Simulation summary

Calculations on Ca3Al3N5 (calcium aluminum nitride) (space group P-1) with r²SCAN yield an electron DOS effective mass of 0.39 m_e, an effective density of states in the conduction band at 300 K of 6.1e+18 cm⁻³, a CB1–CB2 separation of 0.76 eV, a hole effective mass of 2.5 m_e, a hole density-of-states effective mass of 4.1 m_e and an effective density of states for holes at T = 300 K of 2.1e+20 cm⁻³. Calculations on KTlIn2Cl8 (potassium thallium indium chloride) (space group I-4) with r2SCAN+rVV10 yield an electron DOS effective mass of 5.6 m_e, an effective density of states in the conduction band at 300 K of 3.3e+20 cm⁻³, a CB1–CB2 separation of 0.29 eV, a hole effective mass of 4.5 m_e, a hole density-of-states effective mass of 8.1 m_e and an effective density of states for holes at T = 300 K of 5.8e+20 cm⁻³. Calculations on K2SnAs2 (potassium tin arsenide) (space group Ibam) with r2SCAN+rVV10 yield an electron DOS effective mass of 1.8 m_e, an effective density of states in the conduction band at 300 K of 6.2e+19 cm⁻³, a CB1–CB2 separation of 0.38 eV, a hole effective mass of 1.7 m_e, a hole density-of-states effective mass of 2.7 m_e and an effective density of states for holes at T = 300 K of 1.1e+20 cm⁻³. Calculations on Ba2YNpO6 (space group C2/m) with r²SCAN yield an electron DOS effective mass of 10 m_e, an effective density of states in the conduction band at 300 K of 8e+20 cm⁻³, a ΔE to next CB (same spin) of 0.00 eV, a hole effective mass of 10 m_e, a hole density-of-states effective mass of 9.4 m_e and an effective density of states for holes at T = 300 K of 7.2e+20 cm⁻³. Calculations on nickel selenate (NiSeO4) (space group C2/c) with r2SCAN+U yield an electron DOS effective mass of 3.5 m_e, an effective density of states in the conduction band at 300 K of 1.7e+20 cm⁻³, a ΔE to next CB (same spin) of 0.85 eV, a hole effective mass of 6.4 m_e, a hole density-of-states effective mass of 14 m_e and an effective density of states for holes at T = 300 K of 1.3e+21 cm⁻³. With r2SCAN+rVV10, we obtain for Ca(HSeO4)2·H2O (space group P21/c) an electron DOS effective mass of 0.62 m_e, an effective density of states in the conduction band at 300 K of 1.2e+19 cm⁻³, a CB1–CB2 separation of 0.31 eV, a hole effective mass of 4.4 m_e, a hole density-of-states effective mass of 6.0 m_e and an effective density of states for holes at T = 300 K of 3.7e+20 cm⁻³. Calculations on C22H10Br2F4 (space group P-1) with r2SCAN+rVV10 yield an electron DOS effective mass of 7.5 m_e, an effective density of states in the conduction band at 300 K of 5.2e+20 cm⁻³, a CB1–CB2 separation of 0.14 eV, a hole effective mass of 14 m_e, a hole density-of-states effective mass of 12 m_e and an effective density of states for holes at T = 300 K of 1e+21 cm⁻³. Calculations on Rb3H3As2O8 (space group P1) with r²SCAN yield an electron DOS effective mass of 0.50 m_e, an effective density of states in the conduction band at 300 K of 8.8e+18 cm⁻³, a CB1–CB2 separation of 1.70 eV, a hole effective mass of 18 m_e, a hole density-of-states effective mass of 12 m_e and an effective density of states for holes at T = 300 K of 1.1e+21 cm⁻³. Calculations on CaZnSnAs2 (calcium zinc tin arsenide) (space group Cmc21) with r²SCAN yield an electron DOS effective mass of 1.7 m_e, an effective density of states in the conduction band at 300 K of 5.6e+19 cm⁻³, a CB1–CB2 separation of 0.00 eV, a hole effective mass of 0.62 m_e, a hole density-of-states effective mass of 1.1 m_e and an effective density of states for holes at T = 300 K of 2.7e+19 cm⁻³. Calculations on Rb6CaO4 (rubidium calcium oxide) (space group P63mc) with r²SCAN yield an electron DOS effective mass of 0.53 m_e, an effective density of states in the conduction band at 300 K of 9.6e+18 cm⁻³, a CB1–CB2 separation of 1.31 eV, a hole effective mass of 4.2 m_e, a hole density-of-states effective mass of 3.9 m_e and an effective density of states for holes at T = 300 K of 1.9e+20 cm⁻³. Calculations on BaMgGeS4 (space group Fdd2) with r2SCAN+rVV10 yield an electron DOS effective mass of 1.3 m_e, an effective density of states in the conduction band at 300 K of 3.5e+19 cm⁻³, a CB1–CB2 separation of 0.38 eV, a hole effective mass of 2.3 m_e, a hole density-of-states effective mass of 4.0 m_e and an effective density of states for holes at T = 300 K of 2e+20 cm⁻³. With r2SCAN+rVV10, we obtain for RaPb3Br8 (space group Pm-3m) an electron DOS effective mass of 0.96 m_e, an effective density of states in the conduction band at 300 K of 2.3e+19 cm⁻³, a CB1–CB2 separation of 0.75 eV, a hole effective mass of 1.4 m_e, a hole density-of-states effective mass of 4.8 m_e and an effective density of states for holes at T = 300 K of 2.6e+20 cm⁻³. Calculations on Y2ScAlO6 (space group P21/c) with r²SCAN yield an electron DOS effective mass of 1.5 m_e, an effective density of states in the conduction band at 300 K of 4.5e+19 cm⁻³, a CB1–CB2 separation of 0.26 eV, a hole effective mass of 1.9 m_e, a hole density-of-states effective mass of 2.3 m_e and an effective density of states for holes at T = 300 K of 8.6e+19 cm⁻³. Calculations on PbPu(AsO4)2 (space group C2/m) with r²SCAN yield an electron DOS effective mass of 3.9 m_e, an effective density of states in the conduction band at 300 K of 1.9e+20 cm⁻³, a ΔE to next CB (same spin) of 0.27 eV, a spin splitting between the conduction band edges of 1.08 eV, a hole effective mass of 5.7 m_e and a hole density-of-states effective mass of 6.5 m_e. With r2SCAN+U+rVV10, we obtain for Ni3(PO4)2·8H2O (space group C2/m) an electron DOS effective mass of 24 m_e, an effective density of states in the conduction band at 300 K of 3e+21 cm⁻³, a ΔE to next CB (same spin) of 0.12 eV, a hole effective mass of 12 m_e, a hole mass mh along the layers of 8.6 m_e and a hole density-of-states effective mass of 11 m_e. With r2SCAN+U, we obtain for LaCoTeO6 (space group P312) an electron DOS effective mass of 8.5 m_e, an effective density of states in the conduction band at 300 K of 6.2e+20 cm⁻³, a CB1–CB2 separation of 0.17 eV, a hole effective mass of 4.6 m_e, a hole density-of-states effective mass of 6.4 m_e and an effective density of states for holes at T = 300 K of 4.1e+20 cm⁻³. With r²SCAN, we obtain for BiMoO4F (space group P21/c) an electron DOS effective mass of 1.7 m_e, an effective density of states in the conduction band at 300 K of 5.3e+19 cm⁻³, a CB1–CB2 separation of 0.07 eV, a hole effective mass of 2.4 m_e, a hole density-of-states effective mass of 5.3 m_e and an effective density of states for holes at T = 300 K of 3e+20 cm⁻³. With r²SCAN, we obtain for Y5O4(TeO3)2Br3 (space group C2/m) an electron DOS effective mass of 2.4 m_e, an effective density of states in the conduction band at 300 K of 9.4e+19 cm⁻³, a CB1–CB2 separation of 0.60 eV, a hole effective mass of 3.9 m_e, a hole density-of-states effective mass of 8.1 m_e and an effective density of states for holes at T = 300 K of 5.7e+20 cm⁻³. Calculations on C16H10N4O8Zn2 (space group P21/c) with r2SCAN+rVV10 yield an electron DOS effective mass of 11 m_e, an effective density of states in the conduction band at 300 K of 8.5e+20 cm⁻³, a CB1–CB2 separation of 0.00 eV, a hole effective mass of 3.7 m_e, a hole density-of-states effective mass of 3.9 m_e and an effective density of states for holes at T = 300 K of 1.9e+20 cm⁻³. With r2SCAN+rVV10, we obtain for Rb2PtCl4F2 (space group I4/mmm) an electron DOS effective mass of 2.1 m_e, an effective density of states in the conduction band at 300 K of 7.5e+19 cm⁻³, a CB1–CB2 separation of 1.00 eV, a hole effective mass of 2.9 m_e, a hole density-of-states effective mass of 6.5 m_e and an effective density of states for holes at T = 300 K of 4.1e+20 cm⁻³. Calculations on SrEuO(BO3) (space group Pnma) with r²SCAN yield an electron DOS effective mass of 8.5 m_e, an effective density of states in the conduction band at 300 K of 6.2e+20 cm⁻³, a ΔE to next CB (same spin) of 0.00 eV, a spin splitting between the conduction band edges of 3.27 eV, a hole effective mass of 7.4 m_e and a hole density-of-states effective mass of 4.6 m_e. Calculations on Na2TlGaSe4 (sodium thallium gallium selenide) (space group I-42m) with r2SCAN+rVV10 yield an electron DOS effective mass of 1.5 m_e, an effective density of states in the conduction band at 300 K of 4.5e+19 cm⁻³, a CB1–CB2 separation of 1.83 eV, a hole effective mass of 0.79 m_e, a hole density-of-states effective mass of 2.3 m_e and an effective density of states for holes at T = 300 K of 8.8e+19 cm⁻³. With r²SCAN, we obtain for NaPbVO5 (sodium lead vanadium oxide) (space group C2/c) an electron DOS effective mass of 1.1 m_e, an effective density of states in the conduction band at 300 K of 2.7e+19 cm⁻³, a CB1–CB2 separation of 1.90 eV, a hole effective mass of 3.0 m_e, a hole density-of-states effective mass of 3.2 m_e and an effective density of states for holes at T = 300 K of 1.4e+20 cm⁻³. Calculations on RbAuSe2S (space group C2/c) with r2SCAN+rVV10 yield an electron DOS effective mass of 1.3 m_e, an effective density of states in the conduction band at 300 K of 3.7e+19 cm⁻³, a CB1–CB2 separation of 0.35 eV, a hole effective mass of 0.78 m_e, a hole density-of-states effective mass of 1.3 m_e and an effective density of states for holes at T = 300 K of 3.7e+19 cm⁻³.